Simulation summary

Calculations on Zn3CdSi4As8 (space group C2, No. 5) with PET-OMat-S (machine-learned potential) yield a transverse speed of sound in a polycrystal of 2.900 km/s and an elastic Debye temperature of 337.6 K. Calculations on Ba4Sr4SiGe3 (space group P-43m) with PET-MAD-S 1.6 (machine-learned potential) yield a transverse speed of sound in a polycrystal of 1.938 km/s and an elastic Debye temperature of 188.1 K. With PET-OMat-S (machine-learned potential), we obtain for Mg4Nb4Fe3RuNi4 (space group P-43m, No. 215) a transverse speed of sound in a polycrystal of 2.732 km/s and an elastic Debye temperature of 376.2 K. With PBEsol, we obtain for Y4N2S2Se (space group C2/m, No. 12) a transverse speed of sound in a polycrystal of 3.119 km/s and an elastic Debye temperature of 373.5 K. With MACE-MPA-0 (machine-learned potential), we obtain for Mn12W2CrFe (space group Imm2, No. 44) a transverse speed of sound in a polycrystal of 2.633 km/s and an elastic Debye temperature of 382.4 K. Calculations on Al7P4As3 (space group R3, No. 146) with PBEsol yield a transverse speed of sound in a polycrystal of 3.804 km/s and an elastic Debye temperature of 453.6 K. Calculations on Fe3Co3Ni (space group I4mm, No. 107) with PBEsol yield a transverse speed of sound in a polycrystal of 2.954 km/s and an elastic Debye temperature of 447.2 K. Calculations on Mn2Al2SiGe (space group Imma, No. 74) with PET-OMat-S (machine-learned potential) yield a transverse speed of sound in a polycrystal of 3.557 km/s and an elastic Debye temperature of 485.6 K. With PBEsol, we obtain for Ga2Si2O7 (space group C2/m, No. 12) a transverse speed of sound in a polycrystal of 3.689 km/s and an elastic Debye temperature of 566.0 K. Calculations on Zr4Rh4SbAs3 (space group P-43m, No. 215) with r2SCAN yield a transverse speed of sound in a polycrystal of 2.835 km/s and an elastic Debye temperature of 352.6 K. With PET-OMat-S (machine-learned potential), we obtain for Ti6Nb3Fe2Co (space group Cmmm, No. 65) a transverse speed of sound in a polycrystal of 2.741 km/s and an elastic Debye temperature of 369.1 K. Calculations on Sr4Po3S (space group Pm-3m, No. 221) with PBEsol yield a transverse speed of sound in a polycrystal of 1.913 km/s and an elastic Debye temperature of 191.6 K. With MACE-MPA-0 (machine-learned potential), we obtain for Sr12AgPt3 (space group R-3, No. 148) a transverse speed of sound in a polycrystal of 1.559 km/s and an elastic Debye temperature of 146.2 K. Calculations on Sr2VInAl2S8 (space group P-42m, No. 111) with r2SCAN yield a transverse speed of sound in a polycrystal of 2.506 km/s and an elastic Debye temperature of 284.7 K. With MACE-MPA-0 (machine-learned potential), we obtain for Rb3Na6SbAs2O12 (space group I222) a transverse speed of sound in a polycrystal of 2.333 km/s and an elastic Debye temperature of 300.9 K. With PBEsol, we obtain for Na4InRh3Se8 (space group R-3m, No. 166) a transverse speed of sound in a polycrystal of 2.195 km/s and an elastic Debye temperature of 263.8 K.